Simulation summary

1. tricarbonyl(1,3-cyclohexadiene)ruthenium adsorbed on amorphous SiO2 with 4.1 Si-CH3 per nm², coverage 0.69 per nm², intact: ωB97M-V//r2SCAN+rVV10 (remark: not checked against measurements; one small patch, and a learned potential made the glass) adsorption energy E_ads (negative = exothermic) -0.65 eV